Computed values

At the rev-vdW-DF2 level, the reaction AlH(Me-amd)* → AlH* + Me-amd* on Al/Cu-terminated η2-CuAl(001) (axes b < c < a) (Me-amd: N,N'-dimethylacetamidinate) shows a Al-N distance in the transition state (breaking bond) of 2.73 Å, a magnitude of the transition state's imaginary frequency (rigid slab) of 61 cm-1, a net Bader charge on the adsorbate in the transition state of -0.98 e and a zero-point correction to the forward barrier of 0.01 eV.